Simulation summary

- Li2BeSiTe4 (I-4), Mg substituting for Be, 1 in 4: r²SCAN calculated largest E_g near the Fermi energy 1.860 eV, calculated energy gap between occupied and unoccupied states 1.860 eV